Computed values

When BeCN<sub>2</sub> (I-4m2) ((001) in-plane biaxial strain of +1.5%) is calculated with DFT (PBEsol), the atomic volume is 10 Å3/atom. We ran r2SCAN+SOC on PtCu<sub>3</sub>Mo<sub>4</sub> (Cmm2) and found that its atomic volume is 14 Å3/atom. We ran DFT (r2SCAN) on CuRuHf<sub>2</sub> (Fm-3m) (uniaxial strain ε = +0.8% along [110]) and found that its mean density of states in a window of roughly ±0.2 eV centred on E<sub>F</sub> is 0.670 states/eV per atom, its ⟨v<sub>F</sub>⟩ is 3.873 10⁵ m/s, its strain energy E<sub>s</sub> is 0.459 meV per atom and its uniaxial stress (tension positive) is 1.095 GPa. When AuCsO<sub>2</sub> (C2/m) is calculated with TASK (remark: doubtful), the conduction-band effective mass is 2.18 mₑ. When AlGa<sub>4</sub>InSb<sub>6</sub> (P3m1) (uniaxial strain ε = -4.5% along [11-20]) is calculated with SOGGA, the atomic volume is 29 Å3/atom. When La<sub>2</sub>CaGeN (P4/mmm) is calculated with DFT (r2SCAN), the mean density of states in a window of roughly ±0.2 eV centred on E<sub>F</sub> is 0.432 states/eV per atom. We ran MACE-MPA-0 (machine-learned potential) on RuNbB (P-62m) and found that its G<sub>VRH</sub> is 116.7 GPa, its aggregate Young's modulus Y (VRH) is 307.2 GPa, its single-crystal elastic constant C11 is 439.9 GPa, its single-crystal elastic constant C12 is 189.7 GPa, its single-crystal elastic constant C13 is 231.3 GPa and its single-crystal elastic constant C33 is 336.9 GPa. We ran PET-OMat-S (machine-learned potential) on Hf<sub>2</sub>N<sub>2</sub>Se (P6<sub>3</sub>/mmc) ((0001) in-plane biaxial strain of +0.75%) and found that its lowest optical-branch frequency at the BZ center (negative for an imaginary mode) is 52.46 cm-1. We ran PET-MAD-S 1.6 (machine-learned potential) on Ru<sub>3</sub>Ge<sub>2</sub> (P-3m1) and found that its bulk modulus K is 170 GPa. When SiF4 (I-43m) (at 8 GPa) is calculated with HSE06+D3, the calculated minimum direct band gap is 11.28 eV. When ordered AgCd<sub>0.5</sub>Zn<sub>1.5</sub>GaS<sub>4</sub> (P1) is calculated with DFT (PBEsol), the calculated electronic band gap is 1.4 eV. When Al2PAs (P3m1) (-1.2% biaxial strain in the (0001) plane) is calculated with hybrid DFT (HSE06), the atomic volume is 21 Å3/atom. We ran DFT (r2SCAN) on ordered YSb<sub>0.75</sub>As<sub>0.25</sub> (Pm-3m) and found that its density is 5.762 g/cm³, its avg. NN distance r<sub>NN</sub> is 3.061 Å, its a-axis lattice constant is 6.121 Å, its average distance from Sb to its 6 nearest neighbors is 3.061 Å and its average distance from As to its 6 nearest neighbors is 3.061 Å. When IrBaF<sub>6</sub> (R-3m) ((11-20) in-plane biaxial strain of -1.5%) is calculated with DFT-LDA, the calculated electronic band gap is 0.0 eV. When γ-TaNO ((001) in-plane biaxial strain of -2.4%) is calculated with r2SCAN+D3(BJ), the strain energy E<sub>s</sub> is 24.35 meV per atom and the average in-plane stress (tensile positive) is -12.23 GPa. When SnZrTiS<sub>6</sub> (Cm) ((001) in-plane biaxial strain of +0.8%) is calculated with r2SCAN+D3(BJ), the strain energy E<sub>s</sub> is 0.806 meV per atom and the average in-plane stress (tensile positive) is 0.723 GPa. When ordered Cd<sub>0.25</sub>Zn<sub>0.75</sub>S<sub>0.75</sub>Te<sub>0.25</sub> (P3m1) (uniaxial strain ε = +0.75% along [1-100]) is calculated with PBEsol+U, the calculated minimum direct band gap is 0.254 eV. When Pt<sub>2</sub>LaGe<sub>2</sub> (I4/mmm) (at the lattice parameters of LaNi<sub>2</sub>Ge<sub>2</sub>) is calculated with DFT (r2SCAN), the avg. NN distance r<sub>NN</sub> is 2.566 Å and the ⟨d<sub>NN</sub>⟩ (Pt site, 4-fold coordination) is 2.460 Å. When LiAgAl2S4 (I-4) is calculated with MGGAC, the hole effective mass (harmonic mean over directions) is 1.725 mₑ. We ran mBEEF on monoclinic K₄SnPbSe₂Te₂ (Pm) and found that its ΔH<sub>f</sub> is -1.0 eV per atom. When SrAg<sub>2</sub>GeCl<sub>6</sub> (R3) is calculated with DFT-LDA (remark: doubtful: it includes the strain energy of another functional's geometry), the ΔH<sub>f</sub> is -1.2 eV per atom. When B6N2P2SbAs (P1) is calculated with DFT-LDA, the conduction-band effective mass is 0.44 mₑ. When SO2Cl2 (Fdd2) (at 6 GPa) is calculated with HSE06+D3 (remark: without LO-TO splitting), the highest-frequency Γ mode without LO–TO splitting is 1431 cm-1. We ran r2SCAN+D3(BJ) on ordered Zr<sub>0.5</sub>Ti<sub>0.5</sub>Br<sub>4</sub> (P2) and found that its ΔH<sub>f</sub> is -1.7 eV per atom. We ran r2SCAN+SOC on Cu<sub>4</sub>AgTi (F-43m) (under +3% shear between [001] and [110]) and found that its mean density of states in a window of roughly ±0.2 eV centred on E<sub>F</sub> is 0.655 states/eV per atom, its strain energy E<sub>s</sub> is 2.989 meV per atom and its shearing stress (τ) is 2.371 GPa. We ran MACE-MPA-0+D3(BJ) (machine-learned potential) on Zr<sub>2</sub>Zn<sub>3</sub>Cs<sub>2</sub>S<sub>8</sub> (P-1) and found that its atomic volume is 26 Å3/atom. When Bi<sub>2</sub>O<sub>2</sub>Te (I4/mmm) is calculated with DFT (r2SCAN), the lowest optical-branch frequency at the BZ center (negative for an imaginary mode) is 20.50 cm-1. When Ni<sub>3</sub>PtO<sub>6</sub> (R3) ((0001) in-plane biaxial strain of +1%) is calculated with hybrid DFT (HSE06), the atomic volume is 10 Å3/atom. We ran hybrid DFT (HSE06) on ordered Sn<sub>0.4</sub>Si<sub>0.6</sub> (Imm2) and found that its atomic volume is 25 Å3/atom. We ran hybrid DFT (HSE06) on RuPSe (P2<sub>1</sub>/c) (under 12 GPa pressure) and found that its atomic volume is 15 Å3/atom. We ran G0W0+BSE on AlRb<sub>2</sub>H<sub>5</sub> (P4/mmm) (at the lattice parameters of Cs<sub>2</sub>AlH<sub>5</sub>) and found that its E<sub>b</sub>^exc of the direct-exciton ground state is 0.960 eV and its n(589 nm) with excitonic effects is 1.718. When Al<sub>2</sub>BiLaO<sub>6</sub> (R3) is calculated with DFT (r2SCAN), the hole effective mass (harmonic mean over directions) is 2.321 mₑ.